- Mo (Im-3m), randomly placed In atoms on Mo sites, 12.0 per 100 lattice sites: PBEsol typical spacing from one indium atom to the closest other indium atom 3.00 Å, typical interatomic distance from indium to the closest molybdenum atom 2.76 Å, typical spacing from one molybdenum atom to the closest other molybdenum atom 2.64 Å